r²SCAN run on hexagonal AsPt2Te (space group P-6m2) finished: states at the Fermi level = 0.61 per eV per atom
r²SCAN run on hexagonal GeOsZr (space group P-62m) finished: states at the Fermi level = 0.44 per eV per atom